With DFT-HSE06, we obtain for a (110) slab of Ti5Ru3 (thickness ~9 Å, Fe replacing the outermost Ru atoms) a work function of 4.24 eV. With DFT-r2SCAN, we obtain for a (101) slab of CaCu4Zn4 (thickness ≈ 11 Å, indices referred to the ordered cell, Li substituted for the outermost Cu) a work function of 3.27 eV. Calculations on the (11-20) surface of BaInTeO6 (P312) (5.5 Å film) with DFT-r2SCAN yield a work function of 7.31 eV. Calculations on a neutral Bi-on-S antisite (site 2 of 3) in a sheet of Bi5SbS3Te6 (30-atom cell) with DFT-PBEsol (remark: doubtful) yield a work function of 5.12 eV. Calculations on the (110) face of ScTi4In5 (P4/mmm, #123) (8.5 Å slab) with DFT-PBEsol yield a work function of 4.06 eV. With DFT-r2SCAN, we obtain for the (110) face of ordered CoGe0.2Si0.8 (P4/m, #83) (18.1 Å slab) a work function of 4.61 eV. Calculations on the (10-10) face of Sr2Mg6Zn3 (P-62m, #189) (14.7 Å slab) with DFT-PBEsol yield a work function of 3.30 eV. Calculations on the (111) surface of Mg3Ga (Pm-3m) (12.4 Å film) with DFT-r2SCAN yield a work function of 3.81 eV. Calculations on the (001) face of Hf5Ru6Sn (Immm, #71) (13.6 Å slab) with N12 yield a work function of 4.10 eV. Calculations on the (001) face of TiFeP (Pnma, #62) (13.4 Å slab) with optB88-vdW yield a work function of 3.55 eV. With DFT-PBEsol, we obtain for a (11-20) film of SrSn2Ge2 (about 10 Å thick (on the ordered crystal's own axes)) a work function of 3.83 eV. Calculations on the (10-10) face of Ru3PtGa4 (R-3m, #166) (4.9 Å slab) with DFT-HSE06 yield a work function of 4.78 eV. With mBEEF, we obtain for the (10-11) face of La2PtAl6Si4 (R-3m, #166) (10.8 Å slab) a work function of 3.66 eV. With HISS, we obtain for the (110) face of TiPd (P4/mmm, #123) (21.7 Å slab) a work function of 3.93 eV. With HSE12s+SOC, we obtain for the (100) face of NbMoO4 (I-4m2, #119) (4.0 Å slab) a work function of 4.19 eV. Calculations on the (110) face of Li2MgIn (Fm-3m, #225) (7.0 Å slab) with DFT-PBEsol yield a work function of 3.77 eV.